Crystal & Case & Method & Remark & Result \\
\hline
silyl-transfer reaction SiCl(CH3)3 + Si2H6 → CH3SiCl(CH3)SiH3 + SiH3CH3 in the gas phase & - & ωB97X-D3(BJ) & - & reaction entropy at 298 K and 1 bar 14.2 J/(mol K); zero-point contribution to the reaction enthalpy 0.9 kJ/mol \\
silanol-terminated alpha-cristobalite SiO2 (101) surface (4.9 single OH/nm²) after a HF uptake of 1.2 molecules/nm² & reaction HF(g) → HF(surface, split or whole), simulation cell with a 1.63 nm² cross-section parallel to the surface & RPBE//r²SCAN+rVV10 & not checked against measurements & mean reaction energy (from zero up to this coverage) -0.80 eV; mean reaction energy (from 0.6 per nm² up to this coverage) -0.80 eV \\
Co(CO)3(NO)* dissociation to Co(CO)2(NO)* and CO* on Si-precovered, Si-terminated CoSi2(111) (16.1 added atoms/nm²) & 1.12 nm² of surface per periodic cell & rev-vdW-DF2 & - & Co-C distance in the transition state (breaking bond) 3.13 Å; magnitude of the transition state's imaginary frequency (rigid slab) 40 cm-1; net Bader charge on the adsorbate in the transition state -2.06 e; zero-point correction to the forward barrier -0.05 eV \\
amorphous Si42C10O64 cell representing H-free SiOC with 9 at.% C & one N2 molecule, site of lowest insertion energy in one supercell, nearest atom of the unperturbed glass 3.26 Å from its center, tightest contact N–O 3.16 Å & rev-vdW-DF2 on r²SCAN+rVV10 geometries & not checked against measurements; the glass is a bond-switching model; for the intact gas, which may also react with the glass & solution energy (from the free gas, negative if bound) -0.31 eV \\
fluorinated (001) surface of monoclinic HfO2 with a bridging F coverage of 7.6 nm⁻² & surface Hf atom (bonded to 4 O and 2 F, and to Cl of the adsorbate; 1.0 Å below the adsorbate-free surface's top heavy atom) beside intact adsorbed MoO2Cl2, areal coverage of 0.95 per square nanometer & HSE06 ΔSCF on r²SCAN+rVV10 geometries & its lab check passed, but had no case like this; one of several forms of this termination; the surface is metastable, as it has a lower form; partly dissociated, with a bond stretched by over 18%; its calibration, in a metal, may not carry over; less sure for a transition metal in a compound & core-level Hf 4f7/2 binding energy (from the vacuum level of the adsorbate-free surface, calibrated to one measured line) 23.23 eV \\
initially bare Si0.5Ge0.5(100), with buckled dimers (p(2×2)), after adsorbing 1.6 HF per nm² & simulation cell with a 1.23 nm² cross-section parallel to the surface & r²SCAN+rVV10 & one random arrangement of the alloy & number of broken back bonds in the cell 0.0 \\
gas-phase dissociation ZnMe(NCO)⁺ → ZnMe⁺ + NCO & - & ωB97M-V//ωB97X-D3(BJ) & not checked against measurements & dissociation energy at 0 K 1.63 eV \\
Si(100)-(2×1), with one NH2 and one H on each dimer, and every NH2 on the same side of the row & band of the bend of SiH bonded to three Si (2 modes per cell) at the reacting site before the step N-H* + SiMe3(NMe2) → N-SiMe3* + HNMe2, 1.2 nm² cell & GGA-PBEsol & not checked against measurements; rough, from few k-points & infrared intensity (per cell, summed over both in-plane directions) 570 km/mol \\